Simulation summary

Y₄PSe₃ (Pm3̄m, no. 221) was studied in DFT-PBE, where its lowest optical-branch frequency at the BZ center (negative for an imaginary mode) equals 65.38 cm-1.
Within MACE-MPA-0 (machine-learned potential), FeB-type TiSi (Pnma, no. 62) (under uniaxial strain of +3% in the [010] direction, other dimensions fixed) is found to have a lowest optical-branch frequency at the BZ center (negative for an imaginary mode) of 140.2 cm-1.